## Al3P2As (I-4m2)
PBE results
lowest optical phonon at the zone centre (negative if imaginary): 108.8 cm⁻¹

## Li2PtF6 (P42/mnm)
PBEsol results
static dielectric constant: 5.9

## InGaAlP3 (Cm), under biaxial strain of -0.75% in the (100) plane
PBEsol results
calculated smallest direct gap: 1.411 eV

## MoSSe, 2D slab, +0.5% in-plane biaxial strain
PBE results
calculated band gap: 1.44 eV

## Pt3Fe2Ni5 (P4/mmm), at the lattice parameters of Mn3Fe2Ni5
WC results
net magnetic moment: 0.87 μB/atom

## IrPtPd2Si4 (Pm)
PBE results
density of states within about 0.2 eV of the Fermi level: 0.236 states/eV per atom

## cubic perovskite rubidium lead trichloride (Pm-3m), at 2 gigapascals
vdW-DF2 results
hole mass (harmonic mean over directions): 0.172 m_e

## AgBiSeTe (R3m)
PBEsol results
lattice constant a: 4.807 Å
lattice constant c: 19.05 Å
density: 6.840 g/cm³
mean distance to the nearest neighbour: 2.767 Å
shortest distance from Te to its first shell of neighbours: 2.797 Å
longest distance from Te to its first shell of neighbours: 2.837 Å